Calculated properties

[hybrid DFT (HSE06)] N on O's site in amorphous InGaZnO4 of low density (4.75 g/cm³), at an O site originally bonded to Ga at 1.81 Å, In at 2.05 Å, In at 2.21 Å (remark: a learned potential made the glass; not checked against measurements, and a related check on crystals missed; a single hole may be bound too weakly; one site in one model; may include the glass's own relaxation): charge-state transition level (+/0) under the CBM = 1.59 eV, charge-state transition level (0/-) under the CBM = 0.88 eV, charge-state transition level (+/0) referenced to the VBM = 1.17 eV, charge-state transition level (0/-) referenced to the VBM = 1.87 eV